First-principles data

Within DFT (PBEsol), the (001) surface plane of Cu2Pd (I4/mmm, tetragonal) (8.9 Å thick) is found to have a density of states N(E) averaged over approximately E_F ± 0.2 eV of 0.344 states/eV per atom.
Within r²SCAN+rVV10, a sheet of GeBiTe3 (P21/m) (1 layer) (remark: doubtful) is found to have a density of states N(E) averaged over approximately E_F ± 0.2 eV of 0.421 states/eV per atom.
The (001) surface plane of PtZrSi2 (Cmcm, orthorhombic) (9.8 Å thick) was studied in r2SCAN meta-GGA, where its surface formation energy equals 1.62 J/m^2.
Within mTASK, a germanium atom occupying an aluminum lattice site (Ge_Al) (5-fold site) in Al3ZnBa (I4mm, tetragonal) (1 out of 15) is found to have a density of states N(E) averaged over approximately E_F ± 0.4 eV of 0.253 states/eV per atom.
A palladium atom occupying a gold lattice site (Pd_Au) in Au2Mg2Ca (P2/m, monoclinic) (1 out of 12) was studied in DFT (PBEsol), where its substitution energy equals 0.03 eV.
Within HSE06+D3, a sheet of HRhS2 (Pmn21, orthorhombic) (3-layer stack) is found to have a CBM depth below vacuum of 4.53 eV.
La substituting for Mo in beta-MoGe2 (I4/mmm) (1 in 9) was studied in HSE06 hybrid DFT, where its density of states N(E) averaged over approximately E_F ± 0.4 eV equals 0.225 states/eV per atom.
Within PBEsol+DMFT, In substituting for Fe in Co2FeAl (Fm-3m) (1 in 8) is found to have a long-time d-shell moment in the paramagnet (maximum over sites) of 2.590 μB and a largest unscreened (instantaneous) d-shell local moment of 2.797 μB.